| compound | space group | system | method | remark | surface energy [J/m²] |
|---|---|---|---|---|---|
| InGa3N4(230) surface | Pmn21, #31 | - | DFT-r2SCAN | - | 1.79 |
| Hf2N2IBr | P21/m | (001) surface | DFT-r2SCAN | - | 0.02 |
| ZnIn10Al8SiP20(12-1) surface | P1, #1 | - | r2SCAN+rVV10 | - | 1.00 |
| Pb15CrS32(101) surface | I4, #79 | - | DFT-r2SCAN | perhaps lowered by a distortion | 0.34 |
| YNbN2(10-12) surface | P63/mmc, #194 | - | DFT-r2SCAN | - | 1.93 |
| Mg4MnTaN6(103) surface | Fdd2, #43 | - | DFT-r2SCAN | - | 1.11 |
| Ca3Pd15Ag2(100) surface | Cmmm, #65 | - | DFT-r2SCAN | - | 1.32 |
| ScIrTe(111) surface | F-43m, #216 | - | DFT-r2SCAN | - | 1.31 |
| PdReN2(10-12) surface | P63/mmc, #194 | - | DFT-r2SCAN | - | 2.43 |
| Cu6AgAu5(40-1) surface | C2/m, #12 | - | DFT-r2SCAN | - | 1.13 |
| Mn3V2O8 | P4332 | (211) surface | r2SCAN+U | may be polar | 1.08 |
| RaSc2Os(010) surface | Cmcm, #63 | - | DFT-r2SCAN | - | 0.29 |
| Ti3SiC2(20-21) surface | P63/mmc, #194 | - | DFT-r2SCAN | - | 2.22 |
| Ni8Ir18Au(001) surface | Immm, #71 | spin polarisation off | DFT-r2SCAN | - | 2.58 |
| Mg2PtGa(311) surface | Fm-3m, #225 | - | DFT-r2SCAN | - | 0.56 |
| Ag7MgAl7RuF32 | P1 | (001) surface | DFT-r2SCAN | may be polar | 0.45 |